We ran HLE17 on a neutral native Ba interstitial in barium palladium phosphide BaPdP (P-6m2) (24-atom cell) (remark: doubtful) and found that its density of states within about 0.4 eV of the Fermi level is 0.269 states/eV per atom.
When a neutral vacancy on the N sublattice in tantalum tungsten nitride Ta2WN3 (P3) (36-atom cell) is calculated with vdW-DF3-opt1, the density of states within about 0.4 eV of the Fermi level is 0.347 states/eV per atom.
When a Ge atom occupying an Al lattice site in tau-manganese aluminum (P4/mmm) (1 in 16) is calculated with HSE06, the density of states within about 0.4 eV of the Fermi level is 0.403 states/eV per atom, the spin polarisation near the Fermi level is -35.06 % and the largest spin moment on one atom is 3.957 μB.
When the lanthanum iridium palladium telluride La4IrPdTe2 (P2/m) is calculated with r2SCAN+SOC, the density of states within about 0.4 eV of the Fermi level is 0.607 states/eV per atom.